{"formula": "reduced-density amorphous InGaZnO4 (ρ = 5.24 g cm⁻³)", "case": "Zn atom (neighbours O at 1.86 and 1.99 Å; H at 1.63 and 1.87 Å; nearest metal Zn at 2.84 Å; 1.63 Å from the defect) at an O vacancy holding two H (charge 0; as two H on metals; the missing O was bonded to 2 Ga and 1 Zn; nearest metals Zn at 1.7 Å, Ga at 2.0 Å, Ga at 2.7 Å, Zn at 2.8 Å and Zn at 3.5 Å)", "xc": "HSE06 on r2SCAN geometries", "remark": "such values missed their lab check; a learned potential made the glass; includes a lasting rearrangement of the glass", "⁶⁷Zn quadrupole coupling constant (C_Q) [MHz]": 35.0, "asymmetry ηQ of the quadrupole coupling tensor": 0.63}